DFT results

r2SCAN+rVV10 predicts that C₁₅H₂₃NO₅ in P1, No. 1 has an elastic modulus c24 of 0.8 GPa, an elastic modulus c25 of -1.5 GPa, an elastic modulus c26 of 3.1 GPa, an elastic modulus c34 of 3.5 GPa, an elastic modulus c35 of -4.0 GPa and an elastic modulus c36 of 0.0 GPa. r2SCAN gives Zr4SnSb7 in Pm an elastic modulus c44 of 50.7 GPa, an elastic modulus c55 of 58.4 GPa, an elastic modulus c66 of 79.3 GPa, an elastic modulus c15 of -0.6 GPa, an elastic modulus c25 of -0.6 GPa and an elastic modulus c35 of 1.4 GPa. r2SCAN predicts that CuGe₂As₃ in Cc, No. 9 has an elastic modulus c46 of -10.4 GPa. r2SCAN predicts that gallium tantalate in Cmmm, No. 65 has an elastic modulus c11 of 594 GPa, an elastic modulus c12 of 36.2 GPa, an elastic modulus c13 of 116 GPa, an elastic modulus c22 of 298 GPa, an elastic modulus c23 of 172 GPa and an elastic modulus c33 of 537 GPa. r2SCAN predicts that Sc₄RuCu₂ in R3̄m, No. 166 has an elastic modulus c11 of 141 GPa, an elastic modulus c12 of 57.3 GPa, an elastic modulus c13 of 60.6 GPa, an elastic modulus c33 of 116 GPa, an elastic modulus c44 of 51.7 GPa and an elastic modulus c14 of 15.1 GPa. r2SCAN gives rhodium vanadate in Pnc2, No. 30 an elastic modulus c11 of 439 GPa, an elastic modulus c12 of 184 GPa, an elastic modulus c13 of 173 GPa, an elastic modulus c22 of 273 GPa, an elastic modulus c23 of 158 GPa and an elastic modulus c33 of 277 GPa. r2SCAN gives Ti₂Ag₅ in I4/mmm, No. 139 an elastic modulus c11 of 177 GPa, an elastic modulus c12 of 57.6 GPa, an elastic modulus c13 of 96.4 GPa, an elastic modulus c33 of 139 GPa, an elastic modulus c44 of 55.2 GPa and an elastic modulus c66 of 23.2 GPa. r2SCAN+rVV10 gives AgCuInGaSe₄ in I4̄, No. 82 an elastic modulus c11 of 81.0 GPa, an elastic modulus c12 of 55.4 GPa, an elastic modulus c13 of 54.9 GPa, an elastic modulus c33 of 76.1 GPa, an elastic modulus c44 of 27.8 GPa and an elastic modulus c66 of 29.7 GPa. r2SCAN predicts that ScHfInAl in P4mm, No. 99 has an elastic modulus c11 of 140 GPa, an elastic modulus c12 of 63.4 GPa, an elastic modulus c13 of 69.2 GPa, an elastic modulus c33 of 143 GPa, an elastic modulus c44 of 75.8 GPa and an elastic modulus c66 of 44.4 GPa. r2SCAN predicts that Y3Cu2Ag4 in C2/m has an elastic modulus c44 of 21.1 GPa, an elastic modulus c55 of 21.2 GPa, an elastic modulus c66 of 20.7 GPa, an elastic modulus c15 of -14.6 GPa, an elastic modulus c25 of -27.1 GPa and an elastic modulus c35 of -9.1 GPa. r2SCAN+rVV10 predicts that C₈H₁₂N₂O₂ in P2₁/c, No. 14 has an elastic modulus c11 of 19.3 GPa, an elastic modulus c12 of 7.9 GPa, an elastic modulus c13 of 8.1 GPa, an elastic modulus c22 of 22.2 GPa, an elastic modulus c23 of 19.1 GPa and an elastic modulus c33 of 24.8 GPa. r2SCAN predicts that BaNi2S4 in P21/m has an elastic modulus c11 of 110 GPa, an elastic modulus c12 of 39.2 GPa, an elastic modulus c13 of 44.4 GPa, an elastic modulus c22 of 132 GPa, an elastic modulus c23 of 29.5 GPa and an elastic modulus c33 of 64.3 GPa.